Calculated properties

Within hybrid DFT (HSE06), a two-dimensional structure of rhombohedral BiSbTe3 [R3m, #160] (1-layer) (remark: doubtful) is found to have an ionization energy of 5.44 eV.